Task: estimate the SevenNet-l3i5 (machine-learned potential) result for the (100) surface plane of ordered Sc₀.₄In₀.₂Al₀.₄N [#12] (t_film = 8.8 Å).
Answer: surface energy 2.09 J/m2

Task: estimate the MACE-MPA-0 (machine-learned potential) result for the (100) surface plane of VTaP₂ [#44] (t_film = 6.4 Å).
Answer: surface energy 2.27 J/m2

Task: estimate the PBE result for the (010) surface of HfZrO4 [Pmmn] (5.4 Å film) (remark: doubtful: it includes the strain energy of another functional's geometry).
Answer: surface energy 1.62 J/m2

Q: What does MACE-MPA-0 (machine-learned potential) give for the (11-20) surface plane of BiKS₂ [#166] (t_film = 6.2 Å)?
A: The surface energy is 0.49 J/m2.

Q: What does PBEsol give for the (100) surface plane of CaBe2Ge2-type Ir₂LaSi₂ (t_film = 4.2 Å)?
A: The surface energy is 1.72 J/m2.

Task: estimate the PBEsol result for the (110) surface plane of half-Heusler SnAuSc (t_film = 6.8 Å).
Answer: surface energy 1.45 J/m2

Task: estimate the r2SCAN result for the (11-20) surface plane of alpha-GaAgO₂ (t_film = 6.0 Å).
Answer: surface energy 1.05 J/m2

Q: What does PBEsol give for the (0001) surface plane of Pr [#194] (t_film = 8.3 Å)?
A: The surface energy is 1.07 J/m2.

Q: What does CHGNet 0.3.0 (machine-learned potential) give for the (10-10) surface plane of ordered Hf₀.₅Zr₀.₅N [#166] (t_film = 3.7 Å)?
A: The surface energy is 1.39 J/m2.

Q: What does PBE+U give for the (100) surface plane of wakefieldite (VYO₄) (t_film = 10.7 Å) (remark: doubtful: it includes the strain energy of another functional's geometry)?
A: The surface energy is 0.50 J/m2.

Task: estimate the PBEsol result for the (11-20) surface plane of rhombohedral GeSe [#160] (t_film = 15.7 Å).
Answer: surface energy 0.38 J/m2

Task: estimate the PBE result for the (010) surface plane of Ge₃SSeTe [#8] (t_film = 4.0 Å).
Answer: surface energy 0.15 J/m2

Q: What does rigid-ion Morse (force field) give for the (110) surface plane of NiO [#225] (t_film = 5.7 Å)?
A: The surface energy is 2.05 J/m2.

Task: estimate the EAM (force field) result for the (11-20) surface plane of AlAg [#187] (t_film = 5.8 Å).
Answer: surface energy 1.11 J/m2

Q: What does PBE give for the (110) surface of NiZnSb [F-43m] (6.2 Å film) (remark: doubtful: it includes the strain energy of another functional's geometry)?
A: The surface energy is 1.06 J/m2.

Task: estimate the PET-OMat-S (machine-learned potential) result for the (11-20) surface plane of RuW [#166] (t_film = 5.5 Å).
Answer: surface energy 2.63 J/m2

Task: estimate the PBEsol result for the (11-20) surface plane of ordered In₀.₅Ga₀.₅Sb₀.₅As₀.₅ [#160] (t_film = 6.5 Å).
Answer: surface energy 0.57 J/m2

Task: estimate the PBE result for the (110) surface plane of CuTe [#225] (t_film = 9.5 Å) (remark: doubtful: it includes the strain energy of another functional's geometry).
Answer: surface energy 0.43 J/m2

Task: estimate the PBE result for the (10-11) surface of ilmenite NaSbO3 [R-3] (4.5 Å film).
Answer: surface energy 0.78 J/m2

Q: What does r2SCAN give for the (010) surface of TlBS3 [P21/c] (5.9 Å film)?
A: The surface energy is 0.09 J/m2.

Q: What does PBEsol give for the (10-10) surface plane of TlCsI₂ [#164] (t_film = 9.0 Å) (remark: doubtful: it includes the strain energy of another functional's geometry)?
A: The surface energy is 0.09 J/m2.

Task: estimate the SevenNet-0 (machine-learned potential) result for the (100) surface plane of ordered Zr₀.₅Ti₀.₅Si [#31] (t_film = 5.6 Å).
Answer: surface energy 1.76 J/m2

Q: What does LDA give for the (10-10) surface plane of wurtzite MgTe (t_film = 7.9 Å)?
A: The surface energy is 0.38 J/m2.

Task: estimate the PW91 result for the (10-10) surface plane of Hf₃As₂S₃ [#189] (t_film = 6.2 Å) (remark: doubtful: it includes the strain energy of another functional's geometry).
Answer: surface energy 1.59 J/m2

Q: What does SevenNet-l3i5 (machine-learned potential) give for the (001) surface of V2NbTa2C5 [Immm] (15.3 Å film)?
A: The surface energy is 2.83 J/m2.

Q: What does PBEsol give for the (110) surface of Cs2BrI [P4/mmm] (15.5 Å film)?
A: The surface energy is 0.14 J/m2.

Task: estimate the SevenNet-0 (machine-learned potential) result for the (11-20) surface plane of ordered Mg₀.₅Cd₀.₅Se [#166] (t_film = 5.9 Å).
Answer: surface energy 0.63 J/m2

Task: estimate the PBE result for the (111) surface of Au [Fm-3m] (16.8 Å film).
Answer: surface energy 0.70 J/m2
Experimentally, Au (Fm-3m) has a mean surface energy of 1.41 J/m² (at melting point, in vacuum, zero creep).

Task: estimate the PBE result for the (11-20) surface plane of B₂AsSb [#156] (t_film = 7.1 Å).
Answer: surface energy 0.95 J/m2

Q: What does PET-MAD-S 1.6+D3(BJ) (machine-learned potential) give for the (10-10) surface plane of wurtzite LiBr [#186] (t_film = 10.7 Å)?
A: The surface energy is 0.28 J/m2.

Q: What does LDA give for the (11-20) surface of LaNi2Si [R-3m] (4.0 Å film)?
A: The surface energy is 1.82 J/m2.

Q: What does PET-MAD-S 1.6 (machine-learned potential) give for the (100) surface plane of ordered Hf₀.₅Ti₀.₅GeSi [#5] (t_film = 6.6 Å)?
A: The surface energy is 1.63 J/m2.